DFT results

Y6WO12 (R-3) (at p = 12 GPa) was studied in r2SCAN meta-GGA, where its calculated lowest direct bandgap equals 3.405 eV. Within r2SCAN meta-GGA, Rb4Te3Se (Pm) is found to have an electron band mass of 0.95 m0. tantalum monosulfide (P63/mmc) was studied in HSEsol, where its electronic DOS in a window of about ±0.2 eV centered on the Fermi energy equals 0.448 states/eV per atom and its Fermi-surface average of v_F equals 8.276 10⁵ m/s. Within r2SCAN+D3(BJ)-ATM, CuIn5 (P4/mmm) (-1.5% (100) biaxial strain) is found to have an electronic DOS in a window of about ±0.2 eV centered on the Fermi energy of 0.433 states/eV per atom, a strain-induced change in total energy of 1.748 meV per atom and a mean in-plane stress (negative in compression) of -0.790 GPa. Mg4ZnSeTe4 (I-4m2) was studied in PET-OMAD-S (machine-learned potential), where its volume per atom equals 31 A^3/atom. K5CuBi2 (R-3m) was studied in DFT (PBEsol), where its E_f equals -0.3 eV atom⁻¹. Within DFT (PBEsol), AuCu3Sn4 (C2/m) is found to have a volume per atom of 19 A^3/atom. Within r2SCAN+SOC, Al4BP5 (R3m) is found to have a calculated bandgap of 1.4 eV. Within PET-MAD-S 1.6 (machine-learned potential), ZrNbAg6 (Amm2) is found to have a volume per atom of 18 A^3/atom. Nb5WCo4 (P4/mmm) (under uniaxial strain of +1.5% in the [001] direction, other dimensions fixed) was studied in HSE06 hybrid DFT, where its calculated bandgap equals 0.0 eV. Within rev-vdW-DF2, Nb2Sn3SSe9 (P3m1) is found to have a calculated bandgap of 0.0 eV. Y4Pt3Ga (Pmm2) (+2% (001) biaxial strain) was studied in DFT (PBEsol), where its volume per atom equals 22 A^3/atom. VSTe (P2/m) was studied in PBEsol+DMFT, where its maximum dynamically screened moment of a d shell in the paramagnetic state equals 0.893 μ_B, its largest instantaneous d-electron local moment equals 2.009 μ_B and its ratio of the quasiparticle effective mass to the band mass equals 1.745. Within r2SCAN meta-GGA, Ga4Al3P4As3 (R3m) (remark: doubtful) is found to have an electron band mass of 0.40 m0. Co5Ni4 (I4/mmm) was studied in DFT (PBEsol), where its electronic DOS in a window of about ±0.2 eV centered on the Fermi energy equals 1.021 states/eV per atom, its spin polarisation near the Fermi level equals -70.18 % and its highest spin magnetic moment among all atomic sites equals 1.637 μ_B. Within MACE-MPA-0 (machine-learned potential), YMnPtP2 (I-4m2) is found to have a lowest optical phonon frequency at Γ (imaginary shown as negative) of 80.94 1/cm.